Calculated properties

CuZr3Te6 [P21/m]
functional: r²SCAN
mass density: 6.03 g cm⁻³
E_hull (compound itself excluded from the hull): 43 meV/atom
atomisation energy per atom: 4.37 eV per atom
DOS at the Fermi level: 0.31 per eV per atom

cubic RuSeS [P213]
functional: r2SCAN+rVV10
mass density: 7.27 g cm⁻³
E_hull (compound itself excluded from the hull): 18 meV/atom
atomisation energy per atom: 4.78 eV per atom

NaTaO3 [R3c]
functional: GGA-PBEsol
mass density: 7.06 g cm⁻³
expt.: NaTaO3 (Pnma): density 7.127 g/cm³ (single crystal)

Ra2YBiO6 [Fm-3m]
functional: r²SCAN
mass density: 8.58 g cm⁻³
atomisation energy per atom: 5.25 eV per atom

cubic Ni2FeAl [Fm-3m]
functional: r²SCAN
mass density: 7.17 g cm⁻³
E_hull (compound itself excluded from the hull): 48 meV/atom
atomisation energy per atom: 4.74 eV per atom
DOS at the Fermi level: 0.96 per eV per atom

NaCl-type SnS
functional: HSE
mass density: 5.15 g cm⁻³
E_hull (compound itself excluded from the hull): 96 meV/atom
expt.: SnS (herzenbergite, Pnma): density 5.197 g/cm³ (calculated from X-ray cell)

ReAlSi [I4mm]
functional: r²SCAN
mass density: 9.92 g cm⁻³
atomisation energy per atom: 5.78 eV per atom

tetragonal KBS2O8 [P4/ncc]
functional: r²SCAN
mass density: 2.67 g cm⁻³
E_hull (compound itself excluded from the hull): -41 meV/atom
atomisation energy per atom: 4.78 eV per atom

orthorhombic ZrCuSi [Pnma]
functional: r2SCAN+rVV10
mass density: 6.61 g cm⁻³
E_hull (compound itself excluded from the hull): -33 meV/atom
atomisation energy per atom: 5.70 eV per atom
DOS at the Fermi level: 0.39 per eV per atom

trigonal CaSnAsBr3 [P3m1]
functional: r2SCAN+rVV10
mass density: 4.09 g cm⁻³
E_hull (compound itself excluded from the hull): 58 meV/atom
atomisation energy per atom: 3.51 eV per atom

cubic KHgBi [F-43m]
functional: r²SCAN
mass density: 7.34 g cm⁻³
E_hull (compound itself excluded from the hull): 111 meV/atom
atomisation energy per atom: 1.47 eV per atom
DOS at the Fermi level: 0.13 per eV per atom

tetragonal KAg4GaSe4 [P-42m]
functional: r²SCAN
mass density: 4.77 g cm⁻³
E_hull (compound itself excluded from the hull): 74 meV/atom
atomisation energy per atom: 2.99 eV per atom